Computed values

r²SCAN run on LiCu2Sb [I4/mmm] finished: √⟨v_F²⟩ = 7.87 10⁵ m/s, ħω_p,a = 3.33 eV, ħω_p,b = 3.33 eV, ω_p,c = 3.67 eV